Simulation summary

| Formula | Symmetry | expt. | Functional | Remark | ΔH_f [eV atom⁻¹] |
|---|---|---|---|---|---|
| ordered CdS0.2Te0.3Se0.5 | Pm, #6 | - | LDA | doubtful: it includes the strain energy of another functional's geometry | -0.46 |
| Sc2Ir3Ga | P-3m1, #164 | - | PET-MAD-S 1.6 (machine-learned potential) | - | -0.98 |
| YBiSe | P4/nmm, #129 | - | r²SCAN | - | -1.40 |
| Y2Cu2Ga | C2/c | - | HSE | doubtful: it includes the strain energy of another functional's geometry | -0.43 |
| ordered BeMg0.5Zn0.5Ge2N4 | Pm, #6 | - | vdW-DF2 | doubtful: it includes the strain energy of another functional's geometry | -0.32 |
| B20 NiSi | P213 | NiSi (Pnma): formation enthalpy -20.6 kcal/mol (298 K) | BLYP | doubtful: it includes the strain energy of another functional's geometry | -0.08 |
| Zr4PtGa | I422, #97 | - | r²SCAN+SOC | doubtful: it includes the strain energy of another functional's geometry | -0.67 |
| Ca2MnFe3C4 | C2, #5 | - | GGA-PBEsol | - | -0.24 |
| Ca3Co4Ga2 | C2/m, #12 | - | r²SCAN | - | -0.14 |
| NiPS | P21/c, #14 | - | GGA-PBEsol | - | -0.47 |
| LiCd2GaS4 | I-42m, #121 | - | r²SCAN | - | -1.01 |
| ordered Sc4Te1.5S2.5Se | P1, #1 | - | GGA-PBEsol | - | -1.70 |
| Ca3Sn | P63/m, #176 | - | HSE | doubtful: it includes the strain energy of another functional's geometry | -0.48 |
| ordered HgTe0.5S0.5 | P1, #1 | - | PET-OMAD-S+D3(BJ) (machine-learned potential) | - | -0.14 |
| ordered AgGa2AsSe1.5S0.5 | C2, #5 | - | GGA-PBEsol | - | -0.37 |
| ordered Hf0.5Zr0.5NbSn | I4mm, #107 | - | HSE | doubtful: it includes the strain energy of another functional's geometry | -0.45 |